crystal, symmetry, theory, remark, formation energy from the elements [eV atom⁻¹]
MnCo, "P4/mmm, no. 123", DFT (r2SCAN), doubtful: the cell isn't fully relaxed, 0.06